formula & case & functional & remark & result \\
\hline
Ir(111), with a quarter layer of O in fcc hollows (2×2) & Cl atom (in Cl4Mo; bonded to Mo) of reacted MoCl5 (split into Cl4Mo (on Ir and O) and Cl (on Ir)), coverage 0.98 per nm² & RPBE ΔSCF on r2SCAN+rVV10 geometries & not checked against measurements; other products may be lower & ΔBE(Cl 2p3/2) vs. Cl bonded to H in HCl(g) (adsorbate-free surface work function Φ added) -4.47 eV \\
Si(100)-(2×1) with two H atoms per dimer, one at each end & Cl atom (bonded to Nb; Cl-Nb 2.33 Å; one of 4 alike) of intact adsorbed NbCl5, at a coverage of 0.85/nm² & PBEsol ΔSCF on r2SCAN+rVV10 geometries & not checked against measurements; less sure, as electrons probably drifted into a level that the hole pulls down & ΔBE Cl 2p3/2 vs. gaseous NbCl$_{5}$ reference averaged over 5 Cl atoms bonded to Nb -2.17 eV \\
bare W(110) surface & Cl atom (bonded to Si, and to W of the surface; one of 4 alike) of intact adsorbed Si2Cl6, at a coverage of 0.88/nm² & r2SCAN ΔSCF on r2SCAN+rVV10 geometries & not checked against measurements; at best metastable, as a reacted form is lower & ΔBE(Cl 2p3/2) vs. Cl bonded to Si in Si$_{2}$Cl$_{6}$(g) (adsorbate-free surface work function Φ added) -1.01 eV; Cl 2p3/2 BE shift, initial-state part (adsorbate-free surface WF added, reference: Cl bonded to Si in gas-phase Si$_{2}$Cl$_{6}$) 1.63 eV; electronic relaxation part of the work-function-corrected chlorine 2p3/2 XPS shift vs. Cl attached to Si in Si$_{2}$Cl$_{6}$ vapour (Φ of the adsorbate-free surface added) -2.64 eV \\
p(2×2) asymmetric-dimer reconstruction of clean Ge(100) & Cl atom (bonded to Ge of the surface; one of 2 alike) of the adsorbed product of the step MoO2Cl* → MoO2* + Cl* (earlier: MoO2Cl2 dissociates at its bond to Cl), at a coverage of 0.78/nm² & PBEsol ΔSCF on r2SCAN+rVV10 geometries & not checked against measurements; the product may have lower forms & Cl 2p3/2 core-electron binding energy shift (ΔCEBE) relative to Cl bound to Mo in an isolated MoO$_{2}$Cl$_{2}$ molecule -3.52 eV \\
amorphous HfO2 with 6.7 OH per nm² & Cl atom (in AlCl2; bonded to Al) of the adsorbed product of the step O-H* + AlCl3 → O-AlCl2* + HCl, coverage 0.84 per nm² & r2SCAN ΔSCF on r2SCAN+rVV10 geometries & not checked against measurements; one small patch, and a learned potential made the glass; the product may have lower forms & Cl 2p3/2 core-electron binding energy shift (ΔCEBE) relative to Cl bound to Al in an isolated AlCl$_{3}$ molecule -2.94 eV; initial-state term of ΔE$_{B}$(Cl 2p3/2) relative to Cl attached to Al in AlCl$_{3}$ gas -2.07 eV; final-state relaxation contribution to the Cl 2p3/2 chemical shift from chlorine bonded to aluminum in the free AlCl$_{3}$ molecule -0.87 eV \\
fluorinated ZnO(10$\bar{1}$0) surface of wurtzite, 11.9 F per nm² & Cl atom (in Cl3Zr; bonded to Zr, and to Zn of the surface) of reacted ZrCl4 (split into Cl3F2Zr (with F2 from the slab, on O and Zn) and Cl (on Zn)), at a coverage of 0.75/nm² & HSE06 ΔSCF on r2SCAN+rVV10 geometries & not checked against measurements; the surface is metastable, as it has a lower form; other products may be lower & Cl 2p3/2 core-electron binding energy shift (ΔCEBE) relative to Cl bound to Zr in an isolated ZrCl$_{4}$ molecule 0.11 eV \\
bare Mo(110) surface & Cl atom (bonded to 3 Mo of the surface; one of 4 alike) of reacted WCl6 (split into Cl2W (on Mo) and 4 × Cl (on Mo)), at a coverage of 0.89/nm² & RPBE ΔSCF on r2SCAN+rVV10 geometries & not checked against measurements; other products may be lower & ΔBE(Cl 2p3/2) vs. Cl bonded to W in WCl$_{6}$(g) (adsorbate-free surface work function Φ added) -1.76 eV \\
hydroxylated monoclinic ZrO2(-111), with 4.5 bridging OH per nm² & Cl atom (in Cl2Hf; bonded to Hf, and to Zr of the surface) of the adsorbed product of the step O-H* + O-HfCl3* → (O)2HfCl2* + HCl (earlier: HfCl4 binds at O-H and loses Cl as HCl), coverage 0.75 per nm² & HSE06 ΔSCF on r2SCAN+rVV10 geometries & not checked against measurements; the product may have lower forms & Cl 2p3/2 core-electron binding energy shift (ΔCEBE) relative to Cl bound to Hf in an isolated HfCl$_{4}$ molecule -2.96 eV \\